Calculated properties

RuH2(PF3)2(ads) on RuAl(110) with Al/Ru termination
functional: rev-vdW-DF2
remark: a bond is so stretched that an adsorbate may be little more than its pieces; a ligand is bound by another atom than usual
shortest bond from adsorbate Ru to surface Al: 2.50 Å
shortest bond from adsorbate Ru to surface Ru: 2.56 Å
shortest bond from adsorbate P to surface Ru: 2.17 Å
shortest bond from adsorbate H to surface Ru: 1.72 Å
longest F-P bond length within the adsorbate: 1.66 Å
Ru-P bond length within the adsorbate: 2.20 Å